Calculated properties

According to r2SCAN+U+rVV10, the (113) surface of Na2Ni3O5 in C2/m has a work function of 4.57 eV.
At the r2SCAN level, double perovskite Ca2FeReO6 shows a shear modulus of 74 GPa and a Young's modulus of 195 GPa.
At the r2SCAN+rVV10 level, Sr2CuSi in R3m shows a formation energy of -0.34 eV per atom.
According to RPBE, the (113) surface of WGe2 in Pnma has a work function of 4.31 eV.
According to r2SCAN, SmCo4B4 in P42/n has a volume of 10.2 Å³ per atom.
According to r2SCAN, the (10-14) surface of CaTi(BO3)2 in R-3 has an adsorption energy of NH3 on a metal or metalloid ion of -1.20 eV.
According to r2SCAN, WAl15C8 in P3m1 has a magnetic moment of 0.00 μB per atom.
At the r2SCAN level, Al7V24BO72 in No. 2 shows a density of 2.85 g/cm³, an energy above competing phases of 39 meV/atom and a cohesive energy of 5.94 eV/atom.
At the RPBE level, the (0001) surface of MoNiP2 in P63/mmc shows an adsorption energy of N by RPBE of 0.75 eV, an adsorption energy of O by RPBE of 0.22 eV and an adsorption energy of N less that of O by RPBE of 0.53 eV.
At the r2SCAN level, Na3AlP2 in No. 72 shows a density of 1.96 g/cm³, an energy above competing phases of -67 meV/atom and a cohesive energy of 2.92 eV/atom. In the lab, Na3AlP2 (Ibam) shows a density of 1.94 g/cm³ (orthorhombic, X-ray density).
According to r2SCAN+rVV10, ullmannite-type PdSbSe has a bulk modulus of 97 GPa.
According to r2SCAN (on a learned potential's structures, which DFT didn't relax again where its forces were small, with any size correction from that potential's own relaxations), clinopyroxene MgGeO3 in C2/c (remark: here with no correction for the supercell's size) has a migration barrier for O by vacancies in all three directions of 2.14 eV.
At the r2SCAN level, Sr24Nb15VO64 in No. 160 shows a formation energy of -3.14 eV per atom.
At the r2SCAN+rVV10 level, GaMoO2 in No. 13 shows a largest atomic moment of 0.39 μB, a magnetisation of 0.00 T and a size of the spin polarisation at Fermi level of 0.00 %.
At the band alignment in G0W0 (on r2SCAN's bands) level, the La3NbO4Br6(10-10) surface in No. 176 shows an ionisation energy by G0W0 of 9.27 eV and an electron affinity by G0W0 at the most stable face of 4.80 eV.
At the r2SCAN+rVV10 level, Sc5TlGa2 in I4/mcm shows a density of 5.47 g/cm³, an energy above competing phases of -1 meV/atom, a cohesive energy of 4.24 eV/atom and a states at Fermi level of 0.54 per eV per atom.